DFT results

In<sub>2</sub>Sc<sub>2</sub>LaN<sub>5</sub> (space group C2/m) by DFT (r2SCAN) → average volume per atom 13 Å3/atom
SnBa<sub>3</sub>Te<sub>4</sub> (space group Pm-3m) by MS-PBEl (remark: doubtful: it includes the strain energy of another functional's geometry) → formation enthalpy -1.4 eV/atom
AlZn<sub>3</sub>Ba (space group I4mm) by DFT (PBEsol) → stiffness matrix element C33 63.89 GPa, stiffness matrix element C44 28.05 GPa, orientationally averaged unscreened plasma frequency 4.861 eV, ω<sub>p</sub> (basal plane) 4.870 eV, Drude plasma energy ħω_p along the c axis 4.843 eV, directionally averaged resistivity–mean free path product 13.15 10⁻¹⁶ Ω m²
V<sub>2</sub>B<sub>3</sub> (space group Cmcm), under biaxial strain of -2% in the (001) plane by hybrid DFT (HSE06) → density of states within about 0.2 eV of the Fermi energy 0.282 states/eV per atom, E<sub>strained</sub> − E<sub>unstrained</sub> 15.74 meV per atom, half-trace of the in-plane stress tensor (compression negative) -16.22 GPa
ScTiO (space group P4/nmm) by DFT (PBEsol) → K<sub>0</sub> 158 GPa
Al<sub>5</sub>C<sub>3</sub>N (space group P6<sub>3</sub>mc), under biaxial strain of +3% in the (10-10) plane by hybrid DFT (HSE06) → computed E<sub>g</sub>^dir 2.411 eV
SnGe<sub>3</sub>Se<sub>8</sub> (space group P-4) by GW (G₀W₀@r²SCAN) → computed E<sub>g</sub>^dir 2.551 eV
CdSr<sub>2</sub>Sb<sub>2</sub> (space group Cmc2<sub>1</sub>), +0.5% uniaxial deformation along [001] by AM05 → E<sub>strained</sub> − E<sub>unstrained</sub> 0.026 meV per atom, uniaxial stress (tension positive) 0.113 GPa
zinc silicate (Zn<sub>2</sub>SiO<sub>4</sub>) (space group Pbam) by r²SCAN+rVV10 → formation enthalpy -2.2 eV/atom; vs measured: Zn2SiO4 (R-3): formation enthalpy -1636.7 kJ/mol (298 K)
CuIr<sub>2</sub>Sc<sub>3</sub> (space group P4/mmm) by hybrid DFT (HSE06) (remark: doubtful) → density of states within about 0.2 eV of the Fermi energy 0.307 states/eV per atom
Hf2SSe2Te (space group P3m1), +1.5% uniaxial strain along [11-20] by HSE06+D3(BJ) → average volume per atom 24 Å3/atom
GaSc<sub>2</sub>Y<sub>3</sub>N<sub>6</sub> (space group Cmmm) by PET-OMAD-S (machine-learned potential) → isotropic shear modulus μ (Hill approximation) 120.3 GPa, Young's modulus (Voigt–Reuss–Hill average) 291.3 GPa, Voigt-Reuss-Hill Poisson ratio ν<sub>VRH</sub> 0.211, longitudinal acoustic velocity (polycrystalline average) 7.682 km/s, shear sound speed (polycrystalline) 4.650 km/s, elastic Debye temperature θ<sub>D</sub> 656.0 K
SnCaTe<sub>2</sub> (space group P4/mmm), under biaxial strain of -3% in the (001) plane by revTPSS → average volume per atom 30 Å3/atom
Pt2PdGa (space group Fmmm) by vdW-DF3-opt1 → density of states within about 0.2 eV of the Fermi energy 0.598 states/eV per atom
MoZrTi<sub>2</sub>N<sub>4</sub> (space group P-6m2) by optB88-vdW → density of states within about 0.2 eV of the Fermi energy 0.802 states/eV per atom
FrInSe2 (space group R-3m) by DFT (PBEsol) (remark: doubtful) → static dielectric constant κ 16